DFT results

Q: What does DFT (r2SCAN) give for La4PtSi3 (space group Pmm2)?
A: The formation enthalpy is -0.89 eV atom⁻¹.